DFT results

gaseous GaBr3, name: gallium tribromide; ωB97M-V without VV10//ωB97X-D3(BJ) (remark: not checked against measurements); isotropic static electronic polarizability: 13.8 Å³
gaseous HfCl4(NH3), name: amminetetrachlorohafnium; binary-encounter-Bethe (BEB) theory on Hartree-Fock orbitals with an ωB97M-V threshold (remark: not checked against measurements; Hartree-Fock's electronic state may differ from DFT's); maximum total ionisation cross section by electron impact: 18.6 Å²; electron energy at the ionization cross section maximum: 72 eV
non-crystalline In–Ga–Zn oxide with [In]:[Ga]:[Zn] = 1:3:6, In atom (with a share of the trapped electrons; neighbours O at 2.06, 2.11 and 2.41 Å; nearest metal Zn at 2.57 Å; 2.63 Å from the defect) at interstitial H (charge -1; as a hydroxyl; nearest metals Zn at 2.4 Å, Zn at 2.4 Å, In at 2.6 Å, Zn at 2.7 Å and Zn at 2.7 Å); LAK ΔSCF on r2SCAN geometries (remark: not checked against measurements; a learned potential made the glass; metals trap two of the electrons, and in HSE06 such forms are almost never as stable as charge +1; without the cell's charged background, about 0.2 eV higher per unit of positive charge); In 3d chemical shift in binding energy, referenced to the average of all In sites in the defect-free film: -0.37 eV
gaseous Ru(dmbd)(CO)2, name: dicarbonyl(2,3-dimethylbutadiene)ruthenium; r2SCAN-D4//ωB97X-D3(BJ) (remark: not checked against measurements); first vertical ionization energy: 7.85 eV; adiabatic ionization energy: 6.98 eV; vertical electron affinity: 0.99 eV; adiabatic electron affinity EA_ad: 1.36 eV; vertical photodetachment energy of the anion: 1.55 eV
W-substituted In2O3 (Ia-3, 6.25% of the In sublattice, dopant concentration 1.9×10²¹ cm⁻³), ordered neutral dopants, site CN = 6 (O neighbors), undoped-host lattice (r2SCAN), site sym. 2, w/o SOC; LAK on r2SCAN geometries (remark: the same calculation in HSE06 missed its lab check; another form is close in energy, and other methods may prefer it); Burstein–Moss shift ΔEBM (undoped host, rigid bands, same electron concentration): 1.680 eV; optical effective mass of the undoped host in the rigid-band approximation at the same electron concentration: 0.463 m_e; unscreened Drude plasma frequency of the pure host with equivalent rigid-band electron doping: 2.39 eV
removal of CF3 from gaseous BH2(CF3) to leave BH2; ωB97M-V//ωB97X-D3(BJ) (remark: not checked against measurements); bond strength (BDE, 0 K): 4.50 eV
breakdown of CCHCC(C)O already adsorbed on iridium (211) into CCHC* and CCO*; rev-vdW-DF2; breaking C–C bond length in the transition state: 2.01 Å; ν‡ (magnitude of the imaginary frequency, fixed slab): 485 cm⁻¹; Bader charge on the adsorbate in the transition state (net): -1.04 e; zero-point energy contribution to the forward activation barrier: -0.08 eV
removal of one hydrogen atom from an isolated Ge(O)H2 molecule to leave Ge(O)H; B2GP-PLYP-D3(BJ)//ωB97X-D3(BJ) (remark: not checked against measurements); bond strength (BDE, 0 K): 2.99 eV
N out-diffusion at the Rh(111) surface, initial state: most stable site 2.15–4.3 Å deep, final state: most stable subsurface site down to 2.15 Å, moving atom: the most weakly adsorbed of 6 N per cell (10.6 nm⁻²), others remain adsorbed; RPBE + harmonic transition-state theory on rescaled rev-vdW-DF2 geometries and vibrations (remark: not checked against measurements); log10 k (k in s⁻¹) at 200 °C: 2.8; log10 k (k in s⁻¹) at 300 °C: 4.6; log10 k (k in s⁻¹) at 400 °C: 5.8
alpha-quartz silicon(IV) oxide, carbon dopant on an oxygen site, charge +1, spin 1/2, about C1 symmetry, nucleus: Si with 3 O at 1.58 to 1.86 Å and 1 C at 1.84 Å, part of the defect, 1.84 Å from the atom with the most spin; DD-PBE0 on HSE06 geometries (remark: this charge is never the stable one); Voronoi spin population of the atom: 0.016 electrons
gaseous Ru(PhEt)(chd)⁺, doublet, cation of: (1,3-cyclohexadiene)(ethylbenzene)ruthenium; ωB97X-D3(BJ); min. Ru-C distance (centre to ligand): 2.149 Å; longest Ru–C distance from the central atom to a ligand: 2.276 Å; PhEt-Ru-chd angle: 163 degrees
gas-phase dissociative electron attachment e⁻ + MoO(OEt) → MoO⁻ + OEt; CCSD(T)//ωB97X-D3(BJ) (remark: not checked against measurements; some of this molecule's thresholds have a large triples correction; a ground state's spin is unsure; a structure keeps a stray imaginary mode); 0 K thermochemical threshold energy: 3.40 eV
2H-moly disulfide [P6_3/mmc, No. 194], chlorine in an interstitial position; HSE06 hybrid DFT (remark: a lower state may be missing; this method missed its lab check); (+/-) charge transition level above the VBM: 0.49 eV; (+/-) charge transition level below the CBM: 0.95 eV
the gas-phase reaction HfCl4 + cyclo[NHSiH2NHSiH2] → Hf(NHSiH2NHSiH2Cl)Cl3, second reactant: a molecular model of a silazane ring of two Si; surface modeled: silicon nitride; PBE0-D3(BJ)//ωB97X-D3(BJ) (remark: not checked against measurements; a structure keeps a stray imaginary mode); 298 K activation enthalpy for the singlet channel measured from the separated-reactant asymptote: -27.8 kJ mol⁻¹
V_O + 2H near the interface of a-Al2O3 on bixbyite In2O3(001), in the bixbyite In2O3 region, d = 2.4 Å from interface 1; HISS (remark: one site in one model; not checked against measurements); total energy gain from adding 2 free H atoms, charge state +2 throughout: 5.44 eV; total energy gain from adding 2 free H atoms, charge state 0 throughout: 4.32 eV; binding energy (positive if bound) relative to 2 free H atoms (Fermi level at the CBM of bixbyite In2O3): 5.24 eV
dimerized Si(100)-(2×1) slab bearing one OH per dimer along one side of the row and one H per dimer along the other, reaction O-[C3H9Si]* + Ru(EtCp)2 → O-Ru(EtCp)* + [C3H9Si]EtCp (Ru(EtCp)2 = bis(ethylcyclopentadienyl)ruthenium) at a full inhibitor layer of (dimethylamino)trimethylsilane (bound by SiMe3(NMe2) + H* → SiC3H9* + C2H7N; 3.4 per nm²), lateral cell area 1.18 nm², under 10 Pa of gas; transition-state theory on rev-vdW-DF2//r2SCAN+rVV10 (remark: not checked against measurements; crowded by its periodic images; from a constrained structure, not a true saddle; the final products' energy is unknown; with estimated vibrations); log₁₀ of the net reaction rate per surface site (s⁻¹) at 150 °C, side reactions ignored: -76.9; log₁₀ of the net reaction rate per surface site (s⁻¹) at 250 °C, side reactions ignored: -62.8; log₁₀ of the net reaction rate per surface site (s⁻¹) at 350 °C, side reactions ignored: -53.2
lanthanum disilicide [I4_1/amd, No. 141], native lanthanum interstitial; r2SCAN + transition-state theory with r2SCAN vibrations (remark: this method missed its lab check on diffusion in compounds; its lowest form is La on Si's site plus Si interstitial; a lower path may exist); base-10 logarithm of the c-axis defect diffusivity in cm²/s at 300 °C: -13.7
[MoO2Cl2(OH)]²⁻ in aqueous solution, trigonal bipyramidal, doublet; B3LYP-D4/C-PCM with no outer waters; highest harmonic vibrational frequency: 3746 cm⁻¹
wurtzite Al0.75Sc0.25N with O on 6.25% of the anion sites and compensating vacancies on 2.08% of the cation sites, (0001) film at +3% biaxial strain, one quasi-random Al35Sc12N45O3 cell; r2SCAN+rVV10; volume per cation: 23.06 Å³; c-to-a ratio: 1.458; average internal parameter u: 0.4076; average in-plane normal stress, (σ1 + σ2)/2, tension positive: 9.0 GPa
interstitial H near the interface of a-SiO2 on a-InGaZnO4 (interface model 2), z = 0.9 Å into a-SiO2 (z = 0 at interface 2), nearest bonded atoms 1 O at q = +1 and 1 Zn at q = -1; HSE06 hybrid DFT (remark: one site in one model; one charge is only metastable; its depth differs with its charge; this method missed its lab check); trap energy ET − EV for the +1/-1 transition, with respect to the a-SiO2 valence band: 4.22 eV; trap depth below the conduction band of amorphous SiO2, +1/-1 transition: 3.25 eV
reaction Ru(C2H5)Cp(CO)2* → RuCp(CO)2* + C2H5* on Ru(0001) precovered with 5.0 O per nm², 1.59 nm² of surface per periodic cell; optB88-vdW//rev-vdW-DF2 (remark: the same calculation in rev-vdW-DF2 missed its lab check on clean surfaces' barriers); ETS − EIS, with the adsorbed reactant as initial state: 0.82 eV; apparent activation barrier, referenced to the gas-phase reactant: -1.28 eV; transition-state energy relative to that on the clean surface, both referenced to the gas phase: 0.88 eV
a free-standing (11-20) film of 10 cation layers cut from wurtzite (P63mc) GaN, with 1 H2O taken up on each face per 29 Å² cell; r2SCAN+rVV10 (remark: this method missed its lab check); surface formation energy (mean of both faces, relative to the crystal and free H2O at 0 K): 0.95 J/m²; E_ads per H2O on the clean slab (negative if exothermic): -2.217 eV
dissociation step cyclo[CH(SiI3)CHCHCHCH]_ads → Cp_ads + SiI3_ads on a δ-Ni2Si(100) slab terminated by Ni (bulk cell axes b < a < c); r2SCAN+rVV10//rev-vdW-DF2 (remark: the same calculation in rev-vdW-DF2 missed its lab check); ETS − EIS, with the adsorbed reactant as initial state: 0.74 eV; apparent activation barrier, referenced to the gas-phase reactant: -2.23 eV
InGaZnO4 [P2/m], vacancy of O next to interstitial H, with its cations ordered, in its lowest form at each charge; r2SCAN meta-GGA (remark: not checked against measurements); lowest principal value of the defect elastic dipole, q = +1, Fermi energy at the valence-band maximum (expansion positive): -3.4 eV; P2 (principal elastic dipole components ordered P1 ≤ P2 ≤ P3, positive = expansive), q = +1, EF = E_VBM: -0.8 eV; P_max(q = +1, EF = E_VBM), largest eigenvalue of the elastic dipole tensor (positive = expansion): 3.4 eV